DFT results

Y3ScMg in No. 12 | r²SCAN | elastic stiffness constant C46: 0.4 GPa
W2Te3Se in Pm | r²SCAN+rVV10 | elastic stiffness constant C11: 181 GPa | elastic stiffness constant C12: 50.6 GPa | elastic stiffness constant C13: 15.2 GPa | elastic stiffness constant C22: 131 GPa | elastic stiffness constant C23: 13.9 GPa | elastic stiffness constant C33: 29.3 GPa
LaAgC in No. 12 | r²SCAN | elastic stiffness constant C11: 130 GPa | elastic stiffness constant C12: 68.2 GPa | elastic stiffness constant C13: 53.0 GPa | elastic stiffness constant C22: 86.1 GPa | elastic stiffness constant C23: 49.6 GPa | elastic stiffness constant C33: 72.5 GPa
LaSn2 in Cmcm | r²SCAN | elastic stiffness constant C44: 31.2 GPa | elastic stiffness constant C55: 52.9 GPa | elastic stiffness constant C66: 36.2 GPa
SrMgZnSi2 in No. 119 | r²SCAN | elastic stiffness constant C11: 121 GPa | elastic stiffness constant C12: 30.5 GPa | elastic stiffness constant C13: 33.4 GPa | elastic stiffness constant C33: 124 GPa | elastic stiffness constant C44: 51.3 GPa | elastic stiffness constant C66: 36.8 GPa
Zn3Al24O40 in No. 8 | r²SCAN | elastic stiffness constant C46: -33.6 GPa
Ba4AgIn3 in P4/mmm | r²SCAN | elastic stiffness constant C11: 37.1 GPa | elastic stiffness constant C12: 16.7 GPa | elastic stiffness constant C13: 16.8 GPa | elastic stiffness constant C33: 33.4 GPa | elastic stiffness constant C44: 17.0 GPa | elastic stiffness constant C66: 22.0 GPa
ScMo5 in Cmmm | r²SCAN | elastic stiffness constant C11: 340 GPa | elastic stiffness constant C12: 132 GPa | elastic stiffness constant C13: 187 GPa | elastic stiffness constant C22: 344 GPa | elastic stiffness constant C23: 126 GPa | elastic stiffness constant C33: 337 GPa
Na2Cr2TiS6 in C2/m | r²SCAN | elastic stiffness constant C44: 23.5 GPa | elastic stiffness constant C55: 22.2 GPa | elastic stiffness constant C66: 49.8 GPa | elastic stiffness constant C15: -6.8 GPa | elastic stiffness constant C25: 9.7 GPa | elastic stiffness constant C35: 0.4 GPa
Sr3Cu4Zn2 in C2/m | r²SCAN | elastic stiffness constant C11: 66.3 GPa | elastic stiffness constant C12: 37.1 GPa | elastic stiffness constant C13: 31.9 GPa | elastic stiffness constant C22: 81.6 GPa | elastic stiffness constant C23: 37.4 GPa | elastic stiffness constant C33: 71.7 GPa
C26H10F2N4S2 in No. 2 | r²SCAN+rVV10 | elastic stiffness constant C44: 10.0 GPa | elastic stiffness constant C55: 6.7 GPa | elastic stiffness constant C66: 9.0 GPa | elastic stiffness constant C14: -0.5 GPa | elastic stiffness constant C15: 1.3 GPa | elastic stiffness constant C16: -2.4 GPa
NaAgZr2F11 in P-1 | r²SCAN | elastic stiffness constant C24: 6.6 GPa | elastic stiffness constant C25: 0.2 GPa | elastic stiffness constant C26: 4.6 GPa | elastic stiffness constant C34: 29.1 GPa | elastic stiffness constant C35: -33.3 GPa | elastic stiffness constant C36: -6.0 GPa
Bi6MgO7(PO4)2 in C2 | r²SCAN | elastic stiffness constant C44: 17.2 GPa | elastic stiffness constant C55: 33.7 GPa | elastic stiffness constant C66: 27.5 GPa | elastic stiffness constant C15: -13.8 GPa | elastic stiffness constant C25: -3.4 GPa | elastic stiffness constant C35: -12.8 GPa
Cs2Al2O(AsO4)2 in No. 2 | r²SCAN | elastic stiffness constant C45: 0.0 GPa | elastic stiffness constant C46: -0.8 GPa | elastic stiffness constant C56: -7.3 GPa
SrMgZnGa2 in I-4m2 | r²SCAN | elastic stiffness constant C11: 99.2 GPa | elastic stiffness constant C12: 18.3 GPa | elastic stiffness constant C13: 33.3 GPa | elastic stiffness constant C33: 92.8 GPa | elastic stiffness constant C44: 40.9 GPa | elastic stiffness constant C66: 33.0 GPa
SrCa2(TeO3)3 in P21 | r²SCAN | elastic stiffness constant C44: 20.3 GPa | elastic stiffness constant C55: 16.0 GPa | elastic stiffness constant C66: 15.0 GPa | elastic stiffness constant C15: -2.3 GPa | elastic stiffness constant C25: 4.5 GPa | elastic stiffness constant C35: -5.3 GPa
Ce2Ni2In in P4/mbm | r²SCAN | elastic stiffness constant C11: 127 GPa | elastic stiffness constant C12: 71.9 GPa | elastic stiffness constant C13: 75.9 GPa | elastic stiffness constant C33: 113 GPa | elastic stiffness constant C44: 39.9 GPa | elastic stiffness constant C66: 45.2 GPa
Pd2AgSe in No. 63 | r²SCAN | elastic stiffness constant C11: 134 GPa | elastic stiffness constant C12: 121 GPa | elastic stiffness constant C13: 103 GPa | elastic stiffness constant C22: 133 GPa | elastic stiffness constant C23: 111 GPa | elastic stiffness constant C33: 157 GPa
Ba2TaMoO6 in No. 225 | r²SCAN+U | elastic stiffness constant C11: 336 GPa | elastic stiffness constant C12: 85.7 GPa | elastic stiffness constant C44: 84.6 GPa
La11Cu4Si6 in No. 12 | r²SCAN | elastic stiffness constant C44: 37.8 GPa | elastic stiffness constant C55: 20.5 GPa | elastic stiffness constant C66: 32.0 GPa | elastic stiffness constant C15: -3.7 GPa | elastic stiffness constant C25: -0.2 GPa | elastic stiffness constant C35: -3.4 GPa
GeSi2Se6 in C2/c | r²SCAN+rVV10 | elastic stiffness constant C44: 19.1 GPa | elastic stiffness constant C55: 21.6 GPa | elastic stiffness constant C66: 36.1 GPa | elastic stiffness constant C15: 11.4 GPa | elastic stiffness constant C25: 6.3 GPa | elastic stiffness constant C35: -3.7 GPa
YAu2Ga3 in No. 12 | r²SCAN | elastic stiffness constant C46: 3.9 GPa
HfTi3Cu2 in No. 99 | r²SCAN | elastic stiffness constant C11: 211 GPa | elastic stiffness constant C12: 77.6 GPa | elastic stiffness constant C13: 108 GPa | elastic stiffness constant C33: 173 GPa | elastic stiffness constant C44: 80.5 GPa | elastic stiffness constant C66: 50.2 GPa
La2MgO4 in No. 64 | r²SCAN | elastic stiffness constant C11: 224 GPa | elastic stiffness constant C12: 94.0 GPa | elastic stiffness constant C13: 60.0 GPa | elastic stiffness constant C22: 263 GPa | elastic stiffness constant C23: 99.8 GPa | elastic stiffness constant C33: 188 GPa
perovskite CaRhO3 | r²SCAN | elastic stiffness constant C44: 61.8 GPa | elastic stiffness constant C55: 93.8 GPa | elastic stiffness constant C66: 89.9 GPa
CsK2TcO4 in No. 121 | r²SCAN | elastic stiffness constant C11: 66.8 GPa | elastic stiffness constant C12: 22.0 GPa | elastic stiffness constant C13: 23.7 GPa | elastic stiffness constant C33: 35.9 GPa | elastic stiffness constant C44: 8.6 GPa | elastic stiffness constant C66: 0.8 GPa
ZnIn5Ga4 in C2/m | r²SCAN (remark: elastically unstable) | elastic stiffness constant C11: 54.9 GPa | elastic stiffness constant C12: 47.4 GPa | elastic stiffness constant C13: 44.8 GPa | elastic stiffness constant C22: 52.6 GPa | elastic stiffness constant C23: 39.9 GPa | elastic stiffness constant C33: 52.0 GPa
Sc4RhIn3 in No. 123 | r²SCAN | elastic stiffness constant C11: 124 GPa | elastic stiffness constant C12: 51.5 GPa | elastic stiffness constant C13: 69.6 GPa | elastic stiffness constant C33: 109 GPa | elastic stiffness constant C44: 58.1 GPa | elastic stiffness constant C66: 46.0 GPa
YZr8 in No. 139 | r²SCAN | elastic stiffness constant C11: 116 GPa | elastic stiffness constant C12: 39.5 GPa | elastic stiffness constant C13: 69.9 GPa | elastic stiffness constant C33: 102 GPa | elastic stiffness constant C44: 45.0 GPa | elastic stiffness constant C66: 16.7 GPa
Fe2Al in I41/amd | r²SCAN (remark: elastically unstable) | elastic stiffness constant C11: 145 GPa | elastic stiffness constant C12: 166 GPa | elastic stiffness constant C13: 125 GPa | elastic stiffness constant C33: 176 GPa | elastic stiffness constant C44: 107 GPa | elastic stiffness constant C66: 143 GPa
Mn3Ni7Ge2 in I4/mmm | r²SCAN | elastic stiffness constant C11: 248 GPa | elastic stiffness constant C12: 119 GPa | elastic stiffness constant C13: 154 GPa | elastic stiffness constant C33: 219 GPa | elastic stiffness constant C44: 111 GPa | elastic stiffness constant C66: 100 GPa
C6H7N3 in No. 14 | r²SCAN+rVV10 | elastic stiffness constant C44: 3.2 GPa | elastic stiffness constant C55: 9.0 GPa | elastic stiffness constant C66: 1.2 GPa | elastic stiffness constant C15: 1.8 GPa | elastic stiffness constant C25: -1.3 GPa | elastic stiffness constant C35: 7.5 GPa